With transition-state theory on r2SCAN+rVV10, we obtain for the reaction O-H* + Zr(NMe2)4 → O-Zr(NMe2)3* + HNMe2 (Zr(NMe2)4 = tetrakis(dimethylamido)zirconium) at a full inhibitor layer of acetic acid (bound by AcOH + OH* → C2H3O2* + H2O; 4.5 per nm²), less one molecule per cell, on hydroxylated monoclinic ZrO2(-111) with 4.5 bridging OH nm⁻² (1.33 nm² slab cell, gas phase at 10 Pa) (remark: not checked against measurements; an unconfirmed saddle; with estimated vibrations) a lg(r_net / s⁻¹) per site, competing pathways excluded, T = 150 °C of 4.2, a lg(r_net / s⁻¹) per site, competing pathways excluded, T = 250 °C of 4.1 and a lg(r_net / s⁻¹) per site, competing pathways excluded, T = 350 °C of 3.4.

Calculations on the reaction C2H5O* + H* → EtOH at a full inhibitor layer of ethanol (bound by EtOH + OH* → C2H5O* + H2O; 3.4 per nm²) on amorphous WO3 with 4.1 OH per nm² (a model of tungsten's native oxide) (1.46 nm² cell) with transition-state theory on r2SCAN+rVV10 (remark: this method missed its lab check on layers' densities and losses; may be too low, as electrons probably enter the slab's coarsely sampled conduction band; one patch of a glass that a learned potential made; the loss may only thin the layer) yield a lg(r_net / s⁻¹) per site, competing pathways excluded, T = 150 °C of -6.0, a lg(r_net / s⁻¹) per site, competing pathways excluded, T = 250 °C of -1.3, a lg(r_net / s⁻¹) per site, competing pathways excluded, T = 350 °C of 1.8 and a lg(r_net / s⁻¹) per site, competing pathways excluded, T = 450 °C of 4.1.